DFT results

Sn3(P2O7)2 [#2]
functional: r2SCAN+rVV10
effective mass of electrons along the crystallographic a axis: 0.74 m₀
electron effective mass at 2° from the normal to the ac plane: 9.0 m₀
effective electron mass along c*: 28 m₀

Na3WO4Cl [P4/nmm]
functional: DFT (r2SCAN)
ab-plane effective electron mass: 0.80 m₀
me*[001]: 0.62 m₀

CsNaTc2O8 [#166]
functional: DFT (r2SCAN)
ab-plane effective electron mass: 6.4 m₀
me*[001]: 5.4 m₀

tetrafluoromethane [#15]
functional: r2SCAN+rVV10
electron m* at 13° relative to the c axis: 0.66 m₀
electron effective mass perpendicular to that direction: 0.67 m₀

YAtCl2 [#12]
functional: r2SCAN+rVV10
electron effective mass at 2° from [101]: 0.70 m₀
electron effective mass along the b axis: 0.79 m₀
electron effective mass at 4° from [10−1]: 2.2 m₀

RbAs2F7 [#1]
functional: DFT (r2SCAN)
electron m* at 5° relative to the a axis: 1.4 m₀
electron effective mass at 14° from the normal to the ac plane: 3.9 m₀

RbKTlCl3 [#11]
functional: r2SCAN+rVV10
electron effective mass along the b axis: 0.49 m₀
effective mass of electrons along the crystallographic a axis: 6.2 m₀

BaZn2Sn2O7 [#139]
functional: DFT (r2SCAN)
ab-plane effective electron mass: 0.26 m₀
me*[001]: 0.30 m₀